trigonal Cd3S2Se (P3m1) by DFT-r2SCAN -> ΔH_f -0.80 eV per atom